First-principles data

DFT (LDA) predicts that MoP (P6_3/mmc, No. 194) has a mean density of states in a window of roughly ±0.2 eV centred on EF of 0.429 states/eV per atom.
DFT-PBE gives CoDySi3 (Pm-3m, No. 221) an enthalpy of formation of -0.38 eV atom⁻¹.
DFT (LDA) predicts that ordered Ga0.5Al0.5Sb (R3m, No. 160) (under biaxial strain of +2% in the (0001) plane, other dimensions fixed) (remark: doubtful: the gap is so narrow that the bands may be crossed or inverted) has a calculated minimum direct band gap of 0.086 eV.
rev-vdW-DF2 gives TlAuI4 (P2_1/c, No. 14) (biaxially strained by +1% in the (001) plane) (remark: doubtful: the gap is so narrow that the bands may be crossed or inverted) a calculated minimum direct band gap of 0.201 eV.
DFT-PBEsol predicts that Al2YLaO6 (I-42m, No. 121) (under biaxial strain of +1.6% in the (001) plane, other dimensions fixed) (remark: doubtful) has a hole effective mass (harmonic mean over directions) of 1.145 m_e.
SevenNet-0 (machine-learned potential) predicts that Ni3Ti (Pm-3m, No. 221) (lattice fixed to that of FeNi3) (remark: without LO-TO splitting) has a highest-frequency Γ mode without LO–TO splitting of 295 cm⁻¹.
DFT-PBE gives Ti3SrBa2O9 (P4mm, No. 99) a cell volume per atom of 13.0 A^3/atom.
WC gives quadruple perovskite Mn4Cu3CaO12 (Im-3, No. 204) (remark: doubtful: it includes the strain energy of another functional's geometry) an enthalpy of formation of -1.67 eV atom⁻¹.
PBEsol0 gives ordered LiTa0.5Nb0.5O3 (R3, No. 146) a calculated minimum direct band gap of 5.765 eV.
DFT-PBE predicts that La2YLuO6 (Pm) (remark: doubtful) has a hole effective mass (harmonic mean over directions) of 2.411 m_e.
DFT-PBE gives Ni8TmP5 (Pmmn, No. 59) an enthalpy of formation of -0.63 eV atom⁻¹.
DFT-r2SCAN predicts that PdNi3 (Cmmm) (remark: doubtful: it includes the strain energy of another functional's geometry) has an enthalpy of formation of 0.05 eV atom⁻¹.
rigid-ion Morse (force field) predicts that MgZnO2 (Pmn21) (-1% biaxial strain in the (001) plane) has an E_strain of 0.524 meV/atom and an average in-plane stress (σxx + σyy)/2 (tensile > 0) of -0.670 GPa.
PBE+D3(BJ) gives WSeTe (P-6m2, No. 187) (biaxially strained by +2% in the (0001) plane) an out-of-plane strain ε⊥ for the (0001) orientation of -0.808 %.
DFT-PBEsol gives Al4Co3 (C2/m, No. 12) a mean density of states in a window of roughly ±0.2 eV centred on EF of 0.553 states/eV per atom.
DFT-PBEsol gives TiZr2O6 (I4/mmm) a mass density of 5.855 g/cm3, a mean nearest-neighbour distance of 2.145 Å, an a-axis length of 3.519 Å, a lattice parameter c of 14.95 Å and a ⟨dNN⟩ (Ti site, 8-fold coordination) of 2.122 Å.
DFT-HSE06 predicts that PtCrRb4F12 (R-3m, No. 166) (lattice fixed to that of K4CrPtF12) has a net magnetic moment μ of 0.11 μ_B/atom.
PET-OMAD-S (machine-learned potential) gives MgCd2Se3 (P3m1, No. 156) (+4.5% strain applied along the [1-100] axis) a cell volume per atom of 27.8 A^3/atom.
HSE06@PBE gives InGaAl2Se6 (Cm) a calculated band gap Eg of 1.40 eV.
MACE-MPA-0 (machine-learned potential) predicts that PbSnSi2O8 (Pm, No. 6) has a cell volume per atom of 10.7 A^3/atom.
DFT-PBEsol predicts that ordered PbS0.5Se0.5 (P4/mmm, No. 123) has an enthalpy of formation of -0.53 eV atom⁻¹.
MACE-MPA-0 (machine-learned potential) predicts that CsPbIClBr (Pmmm) has a lowest optical phonon frequency at Γ (imaginary shown as negative) of -38.72 cm⁻¹.
DFT-PBE gives Sn2GeSi (Pmm2) (+1.5% biaxial strain in the (100) plane, other dimensions held) a mean density of states in a window of roughly ±0.2 eV centred on EF of 0.074 states/eV per atom.
PET-OMAD-S (machine-learned potential) predicts that AlB5N4As2 (Cm, No. 8) (remark: without LO-TO splitting) has a highest-frequency Γ mode without LO–TO splitting of 1449 cm⁻¹.